Simulation summary

At the r2SCAN+rVV10 level, La3ZnN (P4/mbm) shows a states at the Fermi level of 0.81 per eV per atom.
At the DFT-r2SCAN level, KRaGdWO6 (F-43m) shows an electrons per atom (filled shells, W 5d) of 3.1, a band centre from the valence band top (filled shells, W 5d) of -3.87 eV, an electrons per atom (filled shells, O 2p) of 5.0 and a band centre from the valence band top (filled shells, O 2p) of -1.88 eV.
At the DFT-r2SCAN level, Pd2AgAu3In3 (P-62m) shows a states at the Fermi level per eV per atom of its element (Pd 4d) of 0.22, a states at the Fermi level per eV per atom of its element (Ag 4d) of 0.039, a states at the Fermi level per eV per atom of its element (Au 5d) of 0.079, a states at the Fermi level per eV per atom of its element (In 5s) of 0.079 and a states at the Fermi level per eV per atom of its element (In 5p) of 0.31.
According to DFT-r2SCAN, Mg2ZnCrN4 (I-42m) has an electrons per atom (filled shells, Zn 3d) of 9.9, a band centre from the valence band top (filled shells, Zn 3d) of -5.78 eV, an electrons per atom (filled shells, Cr 3d) of 4.2, a band centre from the valence band top (filled shells, Cr 3d) of -3.50 eV, an electrons per atom (filled shells, N 2p) of 4.5 and a band centre from the valence band top (filled shells, N 2p) of -2.43 eV.
According to DFT-r2SCAN, Pt2CrAl (P4/mmm) has an absorption of a small sphere in water (400 to 700 nm) of 13 μm²/μm³ and an absorption of a small sphere in water (700 to 1350 nm) of 3.5 μm²/μm³.
According to r2SCAN + SOC, C8H12N6O7 (P21) has a valence spin splitting of 0.00 meV and a conduction spin splitting of 0.00 meV.
At the DFT-r2SCAN level, Ba3CaCuSi6O17 (Ama2) shows a nearest neighbours (Si–O) of 1.57 Å, a nearest neighbours (Cu–O) of 1.93 Å, a nearest neighbours (Ca–O) of 2.39 Å and a nearest neighbours (Ba–O) of 2.62 Å.
According to r2SCAN+rVV10, C30H34O8 (C2) has a mean Bader charge (C) of 0.25 e, a mean Bader charge (H) of 0.04 e and a mean Bader charge (O) of -1.10 e.